Formula & Space group & Functional & Formation energy [eV per atom] \\
\hline
Al4Mg3 & R-3m, #166 & r2SCAN & 0.08 \\
C6H16Cl4N4Pt & P21/c, #14 & r2SCAN+rVV10 & -0.36 \\